First-principles data

Task: estimate the r2SCAN+rVV10 result for a free-standing (101) slab of polar orthorhombic (Pca21) Hf₀.₅Zr₀.₅O₂ with 8 cation layers (c-axis polarization, alternating hafnium and zirconium planes, NH₃ uptake of 1 per 37 Å² per side) (remark: not checked against measurements; it may have no barrier to the lower form; only metastable).
Answer: effective coordination number in cation layer 7 (counted from the polarization's positive face) 6.2 and effective coordination number in cation layer 8 (counted from the polarization's positive face) 5.6